Relaxed structures from a DFT study of Zn on Ga's site at the P core of the 30° Shockley partial in GaP (F-43m)

They can include metastable forms and reference structures, such as a clean host or a free molecule. Learned potentials proposed many of the starting structures, and made any amorphous part.

The defect in the dipole's cell (Ga287P288Zn, charge -1), relaxed in r2SCAN:
576
Lattice="20.6184 -18.908 0.9328 19.5518 18.908 -0.8187 0 0 15.4207" pbc="T T T"
P 12.015 9.047 -0.344
Ga 27.61 9.857 -0.273
P 16.533 5.898 -0.174
Ga 25.438 6.673 -0.195
P 18.739 9.033 -0.155
P 25.407 9.023 -0.199
Ga 14.26 9.824 -0.223
P 14.286 12.19 -0.198
P 21.068 2.74 -0.066
Ga 16.597 3.541 -0.111
Ga 23.285 3.529 -0.091
P 23.22 5.885 -0.144
Ga 18.765 6.675 -0.143
Ga 20.968 9.815 -0.149
P 20.967 12.175 -0.116
Ga 16.529 12.97 -0.125
Ga 23.192 12.954 -0.143
P 23.217 15.317 -0.071
Ga 21.176 0.382 0.045
P 16.594 15.331 -0.042
Ga 18.837 16.132 -0.017
P 12.473 -0.439 0.139
Ga 14.623 0.398 0.052
Ga 25.826 -2.745 0.23
Ga 12.461 -2.812 0.28
P 28.168 -6.669 0.388
Zn 10.315 -6.086 0.444
P 30.426 -3.447 0.389
Ga 30.408 -5.834 0.481
P 10.354 -3.775 0.456
P 8.075 -6.733 0.577
Ga 5.876 -2.797 0.688
Ga 32.695 -2.7 0.826
P 5.909 -0.414 0.823
Ga 3.763 0.421 0.929
P 39.646 -0.407 1.06
Ga 37.443 0.396 1.118
P 32.87 -0.355 1.228
P 4.06 2.773 1.156
Ga 6.329 3.544 1.221
P 6.384 5.908 1.32
Ga 33.165 3.607 1.441
P 33.199 5.954 1.475
Ga 8.639 6.664 1.5
P 9.21 -0.595 1.615
P 10.985 2.7 1.625
P 30.953 2.887 1.608
Ga 28.76 6.743 1.61
P 28.746 9.083 1.627
Ga 10.894 9.862 1.559
Ga 13.211 3.531 1.732
P 13.161 5.894 1.658
P 26.561 5.903 1.723
Ga 15.4 6.678 1.739
P 15.385 9.04 1.718
Ga 24.301 9.813 1.735
P 17.722 2.746 1.84
P 24.406 2.747 1.84
Ga 19.946 3.529 1.85
Ga 26.616 3.544 1.777
P 19.883 5.887 1.793
Ga 22.108 6.671 1.784
P 22.078 9.028 1.775
Ga 17.622 9.82 1.77
P 17.636 12.182 1.805
P 24.288 12.169 1.772
Ga 19.869 12.968 1.822
P 28.887 -0.39 1.883
Ga 24.533 0.389 1.937
P 19.921 15.33 1.903
Ga 22.151 16.126 1.883
P 15.647 -0.403 2.032
P 22.321 -0.404 1.973
Ga 11.302 0.372 1.991
Ga 17.856 0.389 1.991
P 18.012 -16.143 2.12
Ga 20.235 -15.344 2.089
P 20.231 -3.544 2.107
Ga 15.765 -2.765 2.133
Ga 22.454 -2.761 2.11
P 20.297 -12.983 2.164
Ga 15.861 -12.178 2.221
Ga 22.527 -12.197 2.175
P 15.865 -9.824 2.244
P 22.55 -9.834 2.202
Ga 24.784 -9.051 2.246
Ga 18.083 -9.043 2.203
P 18.065 -6.685 2.186
P 24.778 -6.689 2.22
Ga 20.286 -5.904 2.172
P 13.567 -3.567 2.217
P 26.973 -3.535 2.199
Ga 29.205 -2.707 2.239
Ga 30.941 0.63 2.241
Ga 13.584 -5.935 2.271
Ga 27.014 -5.896 2.289
Ga 9.211 -2.899 2.28
P 29.279 -9.862 2.392
Ga 11.422 -9.043 2.38
P 11.395 -6.719 2.392
P 31.533 -6.666 2.443
Ga 6.959 -5.976 2.488
P 6.986 -3.615 2.56
Ga 7.221 0.391 2.626
Ga 33.786 -5.91 2.652
P 33.84 -3.548 2.735
Ga 36.106 -2.777 2.826
P 2.736 -0.41 2.862
Ga 0.539 0.401 2.918
P 36.34 -0.419 3.028
Ga 34.147 0.364 3.125
P 7.498 2.713 3.136
P 34.249 2.753 3.325
Ga 32.099 6.722 3.427
Ga 9.778 3.446 3.477
Ga 29.887 3.699 3.548
P 9.774 5.838 3.46
P 29.859 6.02 3.538
P 12.014 9.045 3.513
Ga 12.012 6.665 3.561
Ga 14.257 9.828 3.634
Ga 27.638 9.841 3.571
P 14.348 2.741 3.702
P 27.728 2.758 3.697
Ga 16.585 3.527 3.748
P 16.527 5.888 3.682
P 23.23 5.891 3.709
Ga 18.76 6.671 3.713
Ga 25.449 6.686 3.655
P 18.74 9.032 3.7
P 25.419 9.042 3.653
Ga 20.97 9.817 3.706
P 14.278 12.196 3.661
P 20.977 12.18 3.74
Ga 16.521 12.97 3.734
Ga 23.204 12.967 3.711
Ga 27.801 0.376 3.826
P 21.074 2.744 3.786
Ga 23.289 3.533 3.762
P 16.577 15.332 3.823
P 23.262 15.333 3.78
Ga 18.818 16.129 3.843
P 19.002 -0.403 3.91
P 25.605 -0.404 3.904
Ga 14.469 0.387 3.93
Ga 21.207 0.387 3.891
P 21.334 -16.139 4.011
Ga 23.573 -15.341 4.023
Ga 19.11 -2.761 4.026
P 12.228 -0.421 4.037
Ga 16.904 -15.348 4.065
P 16.962 -12.984 4.132
P 23.641 -12.98 4.106
Ga 19.183 -12.195 4.1
P 19.199 -9.833 4.127
Ga 21.425 -9.049 4.126
P 21.411 -6.688 4.108
Ga 16.952 -5.91 4.119
Ga 23.641 -5.907 4.133
P 16.9 -3.55 4.056
P 23.587 -3.549 4.06
Ga 12.435 -2.781 4.131
Ga 25.816 -2.754 4.093
Ga 25.883 -12.198 4.17
P 25.916 -9.831 4.188
Ga 14.755 -9.049 4.185
P 14.744 -6.696 4.175
P 28.172 -6.665 4.243
P 30.441 -3.443 4.239
P 12.548 -9.851 4.268
Ga 28.159 -9.044 4.293
Ga 10.28 -5.918 4.296
Ga 30.413 -5.831 4.333
P 10.219 -3.517 4.319
P 8.064 -6.715 4.419
Ga 5.948 -2.796 4.527
P 6.191 -0.424 4.63
Ga 32.733 -2.732 4.669
Ga 3.947 0.394 4.75
Ga 31.01 0.625 4.723
P 39.582 -0.409 4.932
Ga 37.382 0.398 5.001
P 4.091 2.759 5.001
P 33.061 -0.412 5.073
Ga 6.348 3.532 5.06
P 6.394 5.9 5.164
Ga 33.187 3.607 5.277
P 33.21 5.952 5.334
Ga 8.643 6.664 5.348
P 30.989 2.87 5.425
Ga 10.894 9.863 5.413
P 10.941 2.671 5.504
P 13.149 5.875 5.518
Ga 28.757 6.742 5.49
P 28.743 9.083 5.493
Ga 13.191 3.504 5.597
Ga 26.607 3.547 5.613
P 19.886 5.888 5.646
P 26.556 5.907 5.579
Ga 15.392 6.667 5.594
Ga 22.111 6.67 5.636
P 15.382 9.032 5.571
P 22.079 9.028 5.629
Ga 17.62 9.815 5.624
Ga 24.303 9.808 5.591
P 24.292 12.164 5.627
P 29.065 -0.34 5.728
P 17.727 2.746 5.692
P 24.399 2.748 5.696
Ga 19.95 3.53 5.703
P 17.638 12.177 5.656
Ga 19.87 12.967 5.674
P 19.927 15.33 5.747
Ga 22.157 16.133 5.723
P 15.669 -0.408 5.829
P 22.3 -0.405 5.844
Ga 17.872 0.389 5.812
Ga 24.503 0.389 5.817
Ga 20.224 -15.343 5.948
P 17.999 -16.142 5.979
P 20.293 -12.981 6.02
Ga 22.523 -12.19 6.032
P 18.07 -6.686 6.049
Ga 20.289 -5.904 6.032
P 13.573 -3.571 6.042
P 20.23 -3.545 5.969
Ga 15.775 -2.768 5.971
Ga 22.451 -2.762 5.969
Ga 11.174 0.359 6.042
Ga 15.869 -12.179 6.076
P 15.871 -9.825 6.104
P 22.551 -9.828 6.058
Ga 18.089 -9.044 6.062
Ga 24.787 -9.045 6.103
P 24.786 -6.68 6.075
Ga 13.615 -5.932 6.1
Ga 27.024 -5.883 6.143
P 26.995 -3.517 6.051
Ga 29.234 -2.676 6.087
P 29.28 -9.863 6.245
Ga 11.424 -9.077 6.192
P 11.406 -6.731 6.193
P 31.53 -6.664 6.3
Ga 6.96 -5.976 6.371
Ga 9.165 -2.896 6.367
Ga 33.781 -5.908 6.518
P 6.953 -3.626 6.454
P 33.827 -3.545 6.614
Ga 36.09 -2.767 6.694
P 2.768 -0.402 6.65
Ga 0.565 0.402 6.724
Ga 7.086 0.404 6.683
P 36.271 -0.403 6.925
Ga 34.061 0.419 7.048
P 7.462 2.737 7.012
P 9.157 -0.601 7.062
P 34.238 2.782 7.192
Ga 9.756 3.463 7.347
P 9.765 5.848 7.317
Ga 32.092 6.727 7.278
Ga 29.894 3.595 7.383
P 29.874 5.952 7.386
Ga 12.008 6.667 7.417
P 12.014 9.046 7.367
Ga 27.627 9.831 7.436
P 27.71 2.775 7.543
P 16.533 5.896 7.536
Ga 25.443 6.675 7.515
P 25.413 9.031 7.511
Ga 14.259 9.824 7.487
P 14.285 12.19 7.513
Ga 27.879 0.423 7.62
P 14.371 2.74 7.555
P 21.069 2.742 7.644
Ga 16.596 3.538 7.6
Ga 23.287 3.531 7.619
P 23.224 5.889 7.567
Ga 18.765 6.674 7.567
P 18.74 9.033 7.555
Ga 20.969 9.815 7.561
P 20.97 12.175 7.594
Ga 16.528 12.97 7.585
Ga 23.195 12.957 7.567
P 23.215 15.318 7.639
P 25.665 -0.392 7.73
P 16.594 15.331 7.668
Ga 18.837 16.132 7.693
P 18.963 -0.401 7.774
Ga 14.624 0.392 7.763
Ga 21.177 0.384 7.755
P 21.342 -16.139 7.857
Ga 16.904 -15.345 7.928
Ga 23.581 -15.344 7.866
P 16.883 -3.545 7.914
P 23.597 -3.542 7.913
Ga 19.098 -2.759 7.883
Ga 25.827 -2.745 7.94
P 12.47 -0.446 7.851
P 16.964 -12.983 7.99
P 23.645 -12.982 7.953
Ga 19.184 -12.195 7.958
Ga 25.889 -12.208 8.019
P 19.204 -9.833 7.983
P 25.917 -9.838 8.041
Ga 14.748 -9.05 8.04
Ga 21.43 -9.047 7.983
P 14.725 -6.692 8.032
P 21.42 -6.686 7.964
Ga 16.941 -5.906 7.973
Ga 23.648 -5.902 7.987
Ga 12.493 -2.816 7.988
P 12.529 -9.827 8.122
Ga 28.159 -9.048 8.147
P 28.168 -6.669 8.099
P 30.426 -3.448 8.099
Ga 10.321 -6.065 8.161
Ga 30.408 -5.834 8.191
P 10.345 -3.748 8.167
P 8.07 -6.736 8.282
Ga 5.87 -2.795 8.398
Ga 32.695 -2.701 8.537
P 5.911 -0.414 8.533
Ga 3.764 0.421 8.639
P 39.646 -0.407 8.77
Ga 37.442 0.395 8.828
P 32.87 -0.356 8.939
P 4.061 2.772 8.867
Ga 6.331 3.541 8.931
P 6.385 5.905 9.03
Ga 33.166 3.602 9.151
P 33.203 5.948 9.185
Ga 8.639 6.663 9.21
P 9.215 -0.608 9.326
P 10.984 2.695 9.335
P 30.954 2.886 9.32
Ga 28.762 6.735 9.323
P 28.745 9.078 9.345
Ga 10.894 9.861 9.269
Ga 13.211 3.528 9.443
P 13.16 5.892 9.369
P 26.561 5.904 9.435
Ga 15.4 6.677 9.449
P 15.385 9.039 9.428
Ga 24.305 9.812 9.45
Ga 26.616 3.543 9.487
P 19.884 5.888 9.503
Ga 22.11 6.672 9.495
P 22.081 9.03 9.485
Ga 17.622 9.82 9.48
P 17.636 12.182 9.514
P 24.297 12.169 9.477
Ga 19.868 12.968 9.532
P 28.887 -0.39 9.593
Ga 24.534 0.39 9.647
P 17.722 2.746 9.551
P 24.406 2.748 9.55
Ga 19.947 3.53 9.56
P 19.921 15.33 9.613
Ga 22.15 16.128 9.596
P 15.647 -0.402 9.744
P 22.322 -0.403 9.683
Ga 11.305 0.368 9.707
Ga 17.857 0.39 9.702
P 18.012 -16.144 9.832
Ga 20.235 -15.345 9.8
P 20.233 -3.544 9.818
Ga 15.773 -2.763 9.845
Ga 22.455 -2.76 9.82
P 20.297 -12.984 9.875
Ga 15.864 -12.182 9.931
Ga 22.527 -12.197 9.886
P 22.55 -9.835 9.914
Ga 18.088 -9.045 9.913
P 18.071 -6.686 9.896
P 24.779 -6.688 9.931
Ga 20.291 -5.903 9.881
P 13.57 -3.565 9.935
P 26.973 -3.534 9.909
Ga 29.205 -2.707 9.95
P 15.87 -9.828 9.954
Ga 24.785 -9.051 9.957
Ga 13.612 -5.927 9.974
Ga 27.014 -5.896 10
Ga 9.197 -2.898 10.026
Ga 30.941 0.629 9.952
P 29.279 -9.863 10.102
Ga 11.424 -9.074 10.082
P 11.405 -6.726 10.105
P 31.533 -6.666 10.154
Ga 6.966 -5.965 10.231
P 6.977 -3.611 10.274
Ga 7.218 0.386 10.342
Ga 33.786 -5.91 10.363
P 33.84 -3.548 10.446
Ga 36.106 -2.777 10.537
P 2.736 -0.409 10.572
Ga 0.538 0.402 10.628
P 36.34 -0.418 10.738
Ga 34.147 0.364 10.836
P 7.5 2.709 10.846
P 34.249 2.753 11.037
Ga 32.1 6.722 11.132
Ga 9.78 3.444 11.189
P 9.774 5.836 11.169
P 12.014 9.044 11.223
Ga 29.887 3.7 11.259
P 29.859 6.021 11.252
Ga 12.012 6.664 11.271
Ga 14.257 9.828 11.344
Ga 27.639 9.842 11.296
P 14.348 2.741 11.413
P 27.728 2.759 11.408
P 16.527 5.888 11.392
P 23.23 5.892 11.42
Ga 18.761 6.671 11.424
Ga 25.449 6.686 11.369
P 18.74 9.032 11.409
P 25.419 9.042 11.367
Ga 20.97 9.817 11.416
P 14.278 12.196 11.371
P 20.977 12.18 11.446
Ga 16.521 12.971 11.444
Ga 23.204 12.967 11.421
Ga 27.801 0.377 11.537
P 21.074 2.744 11.497
Ga 16.585 3.527 11.459
Ga 23.289 3.533 11.473
P 16.577 15.332 11.533
P 23.261 15.333 11.491
P 19.002 -0.402 11.621
P 25.605 -0.404 11.614
Ga 14.469 0.387 11.644
Ga 21.208 0.387 11.602
Ga 18.817 16.129 11.553
P 21.334 -16.138 11.722
Ga 23.573 -15.341 11.734
Ga 19.11 -2.761 11.737
Ga 16.904 -15.347 11.776
P 16.962 -12.984 11.844
P 23.641 -12.98 11.817
Ga 19.183 -12.194 11.811
P 19.199 -9.832 11.839
Ga 21.425 -9.048 11.837
P 21.411 -6.688 11.82
Ga 16.954 -5.909 11.824
Ga 23.641 -5.907 11.843
P 16.9 -3.549 11.769
P 23.587 -3.548 11.771
Ga 25.816 -2.754 11.803
P 12.228 -0.421 11.752
Ga 25.884 -12.199 11.88
P 25.916 -9.831 11.898
Ga 14.757 -9.049 11.892
P 14.746 -6.696 11.882
P 30.441 -3.443 11.949
Ga 12.436 -2.781 11.856
P 12.549 -9.851 11.975
Ga 28.159 -9.044 12.003
P 28.172 -6.665 11.953
Ga 10.281 -5.919 12.041
Ga 30.413 -5.831 12.044
P 10.221 -3.518 12.043
P 8.066 -6.715 12.146
Ga 5.946 -2.796 12.256
P 6.189 -0.423 12.344
Ga 32.732 -2.731 12.38
Ga 31.01 0.627 12.434
Ga 3.946 0.394 12.461
P 39.582 -0.409 12.642
Ga 37.382 0.399 12.712
P 4.091 2.759 12.712
P 33.061 -0.412 12.784
Ga 6.348 3.532 12.771
P 6.394 5.901 12.873
Ga 33.186 3.613 12.988
P 33.207 5.958 13.045
P 30.989 2.871 13.137
Ga 8.643 6.664 13.058
Ga 10.894 9.863 13.123
P 10.942 2.674 13.215
P 13.149 5.877 13.228
Ga 28.756 6.752 13.203
P 28.746 9.09 13.213
Ga 13.191 3.506 13.308
Ga 26.607 3.548 13.324
P 26.557 5.908 13.29
Ga 15.392 6.668 13.304
Ga 22.109 6.67 13.347
P 15.382 9.033 13.281
P 22.077 9.027 13.339
Ga 17.621 9.816 13.334
Ga 24.3 9.809 13.307
P 24.283 12.164 13.334
P 29.065 -0.339 13.439
P 17.727 2.746 13.402
P 24.399 2.748 13.407
Ga 19.95 3.529 13.413
P 19.885 5.887 13.357
P 17.638 12.178 13.366
Ga 19.871 12.967 13.383
Ga 22.158 16.132 13.436
P 15.669 -0.407 13.541
Ga 17.871 0.389 13.523
Ga 24.502 0.389 13.528
P 19.927 15.329 13.458
P 22.299 -0.406 13.555
P 17.998 -16.141 13.69
Ga 20.224 -15.342 13.658
P 20.292 -12.981 13.731
Ga 22.522 -12.19 13.742
Ga 20.284 -5.905 13.742
P 20.228 -3.546 13.68
Ga 15.767 -2.769 13.684
Ga 22.45 -2.762 13.679
Ga 15.866 -12.175 13.786
P 15.866 -9.822 13.816
P 22.55 -9.828 13.768
Ga 18.084 -9.042 13.772
Ga 24.786 -9.045 13.814
P 18.063 -6.684 13.76
P 24.785 -6.68 13.786
Ga 13.594 -5.94 13.802
P 13.57 -3.572 13.761
P 26.995 -3.517 13.761
Ga 29.234 -2.675 13.798
Ga 11.171 0.363 13.759
Ga 11.425 -9.049 13.894
P 11.408 -6.724 13.906
Ga 27.024 -5.883 13.854
P 29.281 -9.863 13.955
P 31.53 -6.664 14.01
Ga 6.956 -5.986 14.117
Ga 9.178 -2.896 14.113
Ga 33.782 -5.907 14.228
P 6.96 -3.63 14.169
P 33.828 -3.544 14.325
Ga 36.09 -2.766 14.404
P 2.767 -0.402 14.361
Ga 0.564 0.402 14.434
Ga 7.085 0.411 14.397
P 36.271 -0.402 14.635
P 7.46 2.743 14.723
P 9.153 -0.589 14.774
Ga 34.06 0.422 14.758
P 34.237 2.786 14.903
P 9.765 5.85 15.027
Ga 32.087 6.743 14.989
Ga 9.756 3.465 15.058
Ga 29.893 3.6 15.093
P 29.874 5.955 15.096
Ga 12.009 6.668 15.127
Ga 27.879 0.424 15.33
P 14.373 2.745 15.265
P 27.71 2.775 15.253
P 25.665 -0.392 15.441
P 18.962 -0.402 15.484
P 21.342 -16.139 15.567
Ga 16.903 -15.342 15.638
Ga 23.581 -15.344 15.577
P 16.88 -3.545 15.625
P 23.596 -3.542 15.623
Ga 19.094 -2.76 15.593
P 16.961 -12.98 15.701
P 23.644 -12.982 15.663
Ga 19.182 -12.193 15.668
Ga 25.888 -12.208 15.728
P 19.201 -9.832 15.694
Ga 21.427 -9.047 15.694
P 14.713 -6.686 15.743
P 21.416 -6.686 15.674
Ga 16.927 -5.907 15.685
Ga 23.646 -5.902 15.697
P 12.519 -9.815 15.833
P 25.916 -9.838 15.751
Ga 14.737 -9.041 15.751
Ga 28.159 -9.048 15.857
